First-principles data

Crystal  System  Theory  Remark  Harmonic wavenumber of the band's lowest mode [cm-1]  Harmonic wavenumber of the band's highest mode [cm-1]
α-cristobalite SiO2(101) with 4.9 single silanols per nm²  band of the O-H stretch of hydrogen-bonded OH bonded to Si (2 modes per cell) at the reacting site before the step O-Hf(C5H5)(OH)2* + H2O → O-Hf(OH)3* + CpH (earlier: HfCp(NMe2)3 binds at O-H and loses NMe2 as HNMe2, then H2O replaces the grafted group's NMe2 with OH, releasing HNMe2 (twice)), 1.6 nm² cell  r2SCAN+rVV10  such values missed their lab check in r2SCAN+rVV10  3368  3381